DFT results

1. Ga2Se2Te [R-3m, no. 166], -0.5% biaxial strain in the (0001) plane: SCAN calculated band gap 0.0 eV
2. NaBrF2 [P63/mmc], at 4 GPa: DFT-PBEsol volume 16 Å³/atom
3. Zr4V3CrGe4 [C2/m, no. 12], at 10 GPa: HISS density of states within about 0.4 eV of the Fermi level 0.280 states/eV per atom
4. Mg2CdZnSe4 [P3m1]: rSCAN calculated band gap 1.8 eV
5. In2GaAlN4 [R3m, no. 160]: DFT-r2SCAN (remark: without LO-TO splitting) highest zone-center phonon frequency 785 cm-1
6. Cd3Se2Te [P3m1]: DFT-PBEsol volume 30 Å³/atom
7. Cu2GeSeTe2 [Cmc21, no. 36]: DFT-r2SCAN (remark: without LO-TO splitting) highest zone-center phonon frequency 229 cm-1
8. AuPd2Sn [P4/mmm, no. 123]: DFT-r2SCAN density of states within about 0.2 eV of the Fermi level 0.579 states/eV per atom, mean Fermi velocity 4.947 10⁵ m/s, Drude plasma energy (mean over directions) 5.636 eV, Drude plasma energy (in the basal plane) 5.491 eV, Drude plasma energy (along c) 5.917 eV, resistivity times mean free path, ρλ (mean over directions) 9.360 10⁻¹⁶ Ω m²
9. Pd7Fe [Fm-3m, no. 225]: DFT-HSE06 calculated band gap 0.0 eV
10. Fe7Ga [I4/mmm, no. 139], -1.5% biaxial strain in the (110) plane: DFT-HSE06 volume 13 Å³/atom
11. ordered Cs0.5Rb0.5S [Pmc21, no. 26]: DFT-PBEsol hole mass (harmonic mean over directions) 0.932 m_e
12. NaAg2YCl6 [R-3, no. 148]: SevenNet-l3i5 (machine-learned potential) volume 28 Å³/atom
13. ScGaO3 [R-3]: evGW0@PBEsol calculated smallest direct gap 6.767 eV
14. LaYAl2 [Amm2, no. 38]: DFT-PBEsol lowest optical phonon at the zone centre (negative if imaginary) 99.03 cm⁻¹, electron-phonon coupling constant λ 0.454, electrons' mean free path at 300 K 2.795 nm
15. Ta4NiPd5 [Cmmm, no. 65]: DFT-PBEsol volume 15 Å³/atom
16. PtPdNi2Si2 [P4mm, no. 99]: RPA@r2SCAN formation energy -0.6 eV/atom